Zn2HfSnN4 (Pc) (+0.75% uniaxial strain along [010]) was studied in DFT-PBE, where its energy relative to the unstrained cell equals 0.357 meV/atom and its uniaxial stress, positive in tension equals 1.126 GPa.
Within PBE+D3(BJ), tetradymite-type Sb2SeTe2 (-1.6% biaxial strain in the (0001) plane) is found to have an energy relative to the unstrained cell of 3.922 meV/atom and a mean in-plane stress, positive in tension of -1.333 GPa.
ordered CoGe0.5Si0.5 (P21) (+1% uniaxial strain along [010], other dimensions held) was studied in DFT-PBE, where its energy relative to the unstrained cell equals 1.000 meV/atom and its uniaxial stress, positive in tension equals 2.805 GPa.
Within MACE-MPA-0 (machine-learned potential), Ni3Fe (C2/m) (+1% biaxial strain in the (001) plane) is found to have an energy relative to the unstrained cell of 1.908 meV/atom and a mean in-plane stress, positive in tension of 2.675 GPa.
Fe6Co5Ni (Cmmm) (+1% biaxial strain in the (001) plane, other dimensions held) was studied in EAM (force field), where its energy relative to the unstrained cell equals 2.569 meV/atom and its mean in-plane stress, positive in tension equals 3.545 GPa.
weberite-type Y3TaO7 (C2221) (+2.25% shear strain between [010] and [001]) was studied in DFT-PBEsol, where its energy relative to the unstrained cell equals 2.088 meV/atom and its shear stress equals 2.276 GPa.
orthorhombic LaScO3 (Pnma) (+1.5% uniaxial strain along [001]) was studied in PET-OMat-S (machine-learned potential), where its energy relative to the unstrained cell equals 1.932 meV/atom and its uniaxial stress, positive in tension equals 3.084 GPa.
GaBP2 (R3m) (-4.5% biaxial strain in the (0001) plane) was studied in LAK, where its energy relative to the unstrained cell equals 57.09 meV/atom and its mean in-plane stress, positive in tension equals -13.47 GPa.
Within DFT (r2SCAN), CuInSe2 (P-4m2) (-1% biaxial strain in the (001) plane) is found to have an energy relative to the unstrained cell of 1.018 meV/atom and a mean in-plane stress, positive in tension of -0.646 GPa.
CoNiAl3 (R3m) (-1% biaxial strain in the (0001) plane) was studied in PET-OMat-S (machine-learned potential), where its energy relative to the unstrained cell equals 1.740 meV/atom and its mean in-plane stress, positive in tension equals -2.032 GPa.
Within WC, BaSrAu10 (P6/mmm) (-1.6% uniaxial strain along [0001]) (remark: doubtful: it includes the strain energy of another functional's geometry) is found to have an energy relative to the unstrained cell of 3.875 meV/atom.
Within PET-OMat-S (machine-learned potential), ScNbNi2 (Pm) (+2.4% uniaxial strain along [100], other dimensions held) is found to have an energy relative to the unstrained cell of 3.859 meV/atom and a uniaxial stress, positive in tension of 3.137 GPa.
Within DFT-PBEsol, ScAlO3 (R3c) (-1.6% biaxial strain in the (0001) plane) is found to have an energy relative to the unstrained cell of 7.879 meV/atom and a mean in-plane stress, positive in tension of -8.062 GPa.
ordered In0.8Al0.2P (R3m) (-1.2% biaxial strain in the (10-10) plane) was studied in PET-OMat-S (machine-learned potential), where its energy relative to the unstrained cell equals 2.715 meV/atom and its mean in-plane stress, positive in tension equals -1.471 GPa.
Within PBE+D3(BJ), Zr2Sn3Se10 (C2/m) (+2% biaxial strain in the (100) plane) is found to have an energy relative to the unstrained cell of 5.078 meV/atom and a mean in-plane stress, positive in tension of 1.590 GPa.
ordered Na0.5Li0.5MnS2 (Pmm2) (+1% biaxial strain in the (001) plane, other dimensions held) was studied in SevenNet-l3i5 (machine-learned potential) (remark: not the ground state), where its energy relative to the unstrained cell equals 1.291 meV/atom and its mean in-plane stress, positive in tension equals 1.148 GPa.